{"compound": "antipolar orthorhombic (Pbca) ZrO2 with Ga on 9.38% of the cation sites and V on 9.38% of the cation sites", "system": "stress-free, one quasi-random Zr26Ga3V3O64 cell", "method": "r2SCAN+rVV10", "remark": "not checked against measurements", "smallest pseudocubic lattice constant [angstrom]": 4.992, "b_pc (a_pc ≤ b_pc ≤ c_pc) [angstrom]": 5.064, "largest pseudocubic lattice parameter [angstrom]": 5.219}
{"compound": "aluminum (111) (clean starting surface, added hydrogen coverage 7.3 nm⁻²)", "system": "recoil ejection of AlH from the surface, AlH kicked collectively along the outward normal, 2 Al–Al + 3 Al–H bonds to the surface, Al depth 1.58 Å below the top atom, cell area 0.83 nm², 0 K", "method": "r²SCAN", "average net atomic charge (Bader) per H atom bonded to it before the recoil is applied [e]": -0.82}
{"compound": "lone Pd ad-atom on Cu(110)", "method": "RPBE", "remark": "the same calculation in r2SCAN+rVV10 missed its lab check on barriers", "adatom migration barrier for hopping in the most favourable direction [eV]": 0.334, "adatom migration barrier for hopping in the second most favourable direction [eV]": 1.334, "E_a for exchange with a surface atom [eV]": 0.360}
{"compound": "the aqueous equilibrium [Ru(H2O)6]²⁺ + I⁻ ⇌ [RuI(H2O)5]⁺ + H2O", "method": "DLPNO-CCSD(T)/CBS//B3LYP-D4 plus ωB97M-V/SMD solvation with no outer waters", "remark": "the same calculation in ωB97M-V/SMD missed its lab check; the method's mean absolute error on like measurements is 9.5 log units", "log stability constant (log₁₀ K) at 25 °C": 7.9}
{"compound": "Au", "space_group": "Fm-3m", "system": "Hf on Au's site at the 1/2⟨110⟩ edge dislocation, Burgers vector 1/2⟨110⟩, line along ⟨112⟩, glide plane (111), one defect per 10.0 Å of line", "method": "PBEsol", "d_NN(Hf) in the bulk [angstrom]": 2.87, "Löwdin atomic charge on Hf (bulk) [e]": -0.18}
{"compound": "α-Al2O3", "space_group": "R-3c", "system": "Hf on Al's site next to N on O's site, charge +1, spin 1/2, about C1 symmetry, nucleus: O with 4 Al at 1.86 to 1.98 Å, 2.66 Å from the atom with the most spin", "method": "PBEsol on HSE06 geometries", "¹⁷O hyperfine coupling (A_xx + A_yy + A_zz)/3 [MHz]": -2.49, "uniaxial hyperfine constant b of the oxygen-17 nucleus (A∥ = a + 2b) [MHz]": -5.43, "¹⁷O quadrupole coupling constant [MHz]": 2.14, "Voronoi atomic spin population ρ [electrons]": 0.031}
{"compound": "α-cristobalite SiO2 cut along the (101) plane and hydroxylated to 4.9 Q³ Si–OH groups per nm²", "system": "etch step (*CH2)SiF3 + HF(g) + NH3(g) → *CH3 + NH3(g) + SiF4(g) (HF breaking the last Si-C back bond, with NH3 as the proton's relay), A_cell = 1.63 nm²", "method": "HSE06-D3(BJ)//r2SCAN+rVV10", "remark": "the saddle covers only a later part of the step", "calculated E_g of the thin slab at the TS, surface states included [eV]": 6.45}
{"compound": "free-standing (001) slab of polar orthorhombic (Pca21) Hf0.5Zr0.5O2 with 6 cation layers", "system": "polar c axis, alternate Hf and Zr layers, 1 × 2 in-plane cell, OH⁻/H⁺ passivation (2 of each, OH⁻ on the positive face, H⁺ on the negative face), 2 La-for-Hf substitution and 1 O vacancy per 53 Å² cell, dopants in the outermost cation plane at the positive face", "method": "r2SCAN on r2SCAN+rVV10 geometries", "remark": "the same calculation in r2SCAN+rVV10 missed its lab check; includes a lasting rearrangement of the host; includes a rearrangement of a face with the dopants in the middle", "relative energy of La at this site vs. the film center (negative if more stable here) [eV per La]": -0.930}
{"compound": "the reaction Ta(CH3)2(NH2)Cl2* → Ta(CH3)2(NH)Cl2* + H* on N-terminated ε-TaN(10-11)", "method": "harmonic transition-state theory on optB88-vdW//rev-vdW-DF2", "remark": "the same calculation in rev-vdW-DF2 missed its lab check on barriers; a bond is so stretched that an adsorbate may be little more than its pieces; the barrier may be far too high, as the path may not begin at the reactant's lowest pose", "log10(k_f/s⁻¹) at 200 °C": 2.2, "log10(k_f/s⁻¹) at 300 °C": 4.4, "log10(k_f/s⁻¹) at 400 °C": 5.9}
{"compound": "rhombohedral LaAlO3", "space_group": "R-3c", "system": "W on Al's site", "method": "r²SCAN", "nearest-neighbour W–O distance, charge state +3 [angstrom]": 1.90, "Δr(W) from the lattice site, q = +3 [angstrom]": 0.00, "nearest-neighbour W–O distance, charge state +2 [angstrom]": 1.93, "Δr(W) from the lattice site, q = +2 [angstrom]": 0.00, "nearest-neighbour W–O distance, charge state +1 [angstrom]": 1.98, "Δr(W) from the lattice site, q = +1 [angstrom]": 0.00}
{"compound": "the aqueous oxidation of the Si-Si bond of SiH(OH)2-SiH3 (a cluster model of silicon) by H2O2 with HF", "system": "3 further explicit waters, etchant at 1 mol/L, its parts already together, multistep oxidation", "method": "ωB97M-V/SMD//B3LYP-D4", "remark": "this method missed its lab check", "gas-phase electronic component of the free-energy barrier at 25 °C [kJ/mol]": 19.4, "continuum solvation contribution to the Gibbs energy of activation at 25 °C [kJ/mol]": 15.6, "ΔZPE term of the free-energy barrier ΔG‡ at 25 °C [kJ/mol]": 2.1, "thermal contribution to the activation enthalpy (excluding zero-point energy) at 25 °C [kJ/mol]": -2.9, "activation entropy term −TΔS‡ at 25 °C [kJ/mol]": 57.3}
{"compound": "amorphous mixed oxide of indium, gallium and zinc in the atomic proportions 1:1:2", "system": "O atom (bonded to 1 In, 1 Ga and 2 Zn; 3.92 Å from the defect) at an O vacancy (charge 0; the missing O was bonded to 1 In and 2 Zn; nearest metals Zn at 1.9 Å, Zn at 2.0 Å, Ga at 2.7 Å, In at 2.7 Å and Zn at 3.5 Å)", "method": "LAK on r2SCAN geometries", "remark": "such values missed their lab check; a learned potential made the glass", "nuclear quadrupole coupling constant C_Q of ¹⁷O [MHz]": -2.80}
{"compound": "Cl at the coincidence-site interface joining W(001) to TiN(001)", "system": "0.80 nm² of interface per solute atom, surface cell ratio 8:9, relative rotation 45°, residual TiN strain -0.2% / -0.2%", "method": "r²SCAN", "remark": "this method missed its lab check; an idealized interface, with no sites tried inside the TiN; a lower, rearranged form isn't counted", "Rice-Wang embrittlement energy per solute atom, signed negative for embrittlers and positive for cohesion enhancers, solute ending up on the W fracture surface [eV]": -3.83, "change in ideal work of separation per area, solute remaining on the W surface [J m-2]": -0.76}
{"compound": "gas-phase abstraction Ir(acac)3 + CH3 → Ir(CH3C(O)CHC(CH2)O)(acac)2 + CH4", "system": "acac: acetylacetonate", "method": "transition-state theory with Eckart tunneling on ωB97M-V//ωB97X-D3(BJ)", "remark": "not checked against measurements", "log10 per-collision reaction probability (HPL, 100 °C)": -8.6, "log10 per-collision reaction probability (HPL, 200 °C)": -7.7, "log10 per-collision reaction probability (HPL, 300 °C)": -7.1, "log10 per-collision reaction probability (HPL, 400 °C)": -6.6}
{"compound": "reaction 3 Al(CH3CH(CH2)CH3)3(g) + 2 NiCp(NO)(g) → Ni2Al3(s) + 2 CpH(g) + 9 CH3C(CH2)CH3(g) + 7/2 H2(g) + 2 NO(g)", "method": "rev-vdW-DF2", "remark": "this method missed its lab check, putting depositions too far uphill", "E_elec(products) − E_elec(reactants) [eV]": 5.15, "Gibbs free energy of reaction at 200 °C and 1 bar partial pressure of each gas [eV]": -4.29, "Gibbs free energy of reaction at 300 °C and 1 bar partial pressure of each gas [eV]": -5.99, "Gibbs free energy of reaction at 400 °C and 1 bar partial pressure of each gas [eV]": -7.70}
{"compound": "4H-SiC", "system": "Cl–Ti defect pair (Cl_C–Ti_Si), 4H polytype, charge +1, spin 1, on the quasi-cubic site of C and the quasi-cubic site of Si, about Cs symmetry, nucleus: C with 4 Si at 1.86 to 1.89 Å, 6.72 Å from the atom with the most spin, mean of 2 alike", "method": "DD-PBE0 on HSE06 geometries", "remark": "the ground state is unsure", "¹³C isotropic hyperfine parameter a_iso [MHz]": 18.3, "dipolar part of the ¹³C hyperfine interaction, (A∥ − A_iso)/2 [MHz]": 0.62, "Voronoi atomic spin population ρ [electrons]": 0.016}